formula	symmetry	system	method	remark	highest Γ-point phonon frequency [cm-1]
AuY2LiO2Te2	P-4m2, #115	+2.4% uniaxial strain along [100], other dimensions held	PET-OMat-S (machine-learned potential)	without LO-TO splitting	450